First-principles data

With r2SCAN+rVV10, we obtain for the reaction Mg-O + HF → Mg-F + H-O of one molecule with one Mg-O bond in amorphous MgAl2O4 (at one 1.96 Å bond picked for a low transition state, with the attacked Mg bonded to 5 O, and the leaving O to 2 Al and 1 Mg at angles of 109° and 133° to the bond, with the molecule beside it, before it reacts) (remark: a learned potential made the glass; other bonds change too) a d(Mg–O) between the attacked and leaving atoms of 1.98 Å, a distance of the molecule's fluorine atom from the attacked magnesium atom of 3.50 Å, a d(F_molecule–H_transferred) of 1.03 Å and a separation between the departing oxygen and the hydrogen being transferred of 2.74 Å.